- B3PAsSb (Imm2): vdW-DF mean atomic volume 15.3 Å3/atom
- Cu3TaSe3Te (R3m): PET-OMat-S (machine-learned potential) E_f -0.46 eV per atom
- Th₂As₂Se (P-3m1, #164): r2SCAN (remark: doubtful) direction-averaged hole mass mh (harmonic mean) 0.782 mₑ
- AlGaNP (P3m1, #156), -0.75% uniaxial strain parallel to [11-20]: SOGGA11 (remark: without LO-TO splitting) highest-frequency Γ mode without LO–TO splitting 706 1/cm
- TaPt2 (Cmcm), +0.75% uniaxial strain along [100]: HSE06 density of states within about 0.2 eV of the Fermi energy 0.278 states/eV per atom, total energy per atom referenced to zero strain 0.969 meV/atom, longitudinal stress in uniaxial tension (+) or compression (−) 2.753 GPa
- rock-salt magnesium selenide (Fm-3m, #225), +3.6% uniaxial strain parallel to [001]: LDA (remark: without LO-TO splitting) highest-frequency Γ mode without LO–TO splitting 213 1/cm
- Au₃Ba (R-3m, #166): HSE06 E_f -0.53 eV per atom
- Ti₂PbO₅ (C2, #5): HSE06 mean atomic volume 12.3 Å3/atom
- ordered Mg₀.₅Zn₀.₅O (P3m1, #156): PBEsol on HSE06 bands with spin–orbit coupling directionally averaged electron mobility at 300 K 200.5 cm²/Vs, electron mobility perpendicular to the c axis at 300 K 225.4 cm²/Vs, c-axis component of the electron mobility tensor at 300 K 150.7 cm²/Vs
- NbTaTi (I4mm, #107): PBEsol (remark: doubtful) electrical resistivity at 300 K 76.3 μΩ·cm
- YScAu (I4mm): HSEsol incompressibility 75 GPa
- WHf₂Sb (P4/mmm, #123): PBEsol electrical resistivity at 300 K 30.7 μΩ·cm
- rock-salt ZnO (Fm-3m), +1.8% shear strain between [110] and [001]: LDA (VWN) calculated lowest direct band-gap energy E_dir 2.180 eV [observed: unstrained ZnO (adamantine, P63mc): band gap 3.3 eV (300 K)]
- Zn₂Mg₂S₃Te (R3m, #160): r2SCAN lowest Γ-point phonon frequency excluding acoustic modes (imaginary reported as negative) 34.48 1/cm
- hexagonal diamond Si (P63/mmc), +3% shear strain between [1-100] and [0001]: r2SCAN calculated bandgap 0.56 eV [observed: unstrained Si (4H, P63/mmc): optical gap 1.2 eV (single crystal)]
- ZnCa₂O₂I₂ (C2/m, #12): r2SCAN (remark: doubtful: two programs disagree under PBEsol) lattice constant c 8.398 Å